formula  symmetry  functional  Fermi-level density of states [per eV per atom]
Sr₂CaPd₄Zn₃  P4̄m2  DFT-r2SCAN  0.41
Cr₈Fe  I4/mmm  DFT-r2SCAN  0.13